compound, system, method, result
4H-silicon carbide, "Ni_Si center, 4H polytype, charge -1, spin 3/2, on the hexagonal site of Si, about C3v symmetry, nucleus: C with 3 Si at 1.85 Å and 1 Ni at 1.98 Å, 1.98 Å from the atom with the most spin, mean of 3 alike", DD-PBE0 on HSE06 geometries, isotropic HFCC for ¹³C 14.2 MHz; axial component b of the carbon-13 hyperfine tensor (A∥ = a + 2b) 6.09 MHz; net spin within the atom's Voronoi cell 0.222 electrons
diamond (carbon), "Cl_C center, charge -1, spin 1, about C2v symmetry, nucleus: C with 4 C at 1.53 to 1.54 Å, 3.72 Å from the atom with the most spin, mean of 4 alike", HSE06, isotropic HFCC for ¹³C 7.69 MHz; axial component b of the carbon-13 hyperfine tensor (A∥ = a + 2b) 0.59 MHz; net spin within the atom's Voronoi cell 0.010 electrons; s-projected spin magnetization within the atom's PAW sphere 0.002 electrons; l = 1 component of the spin population in the atom's PAW sphere 0.005 electrons